First-principles data

With PBEsol+U, we obtain for GdSn (Pm-3m) (on the lattice of LaSn) a magnetization M of 3.78 μB/atom.

With LDA, we obtain for intermetallic Fe5RhPt2 (I4/mmm, no. 139) a magnetization M of 1.58 μB/atom.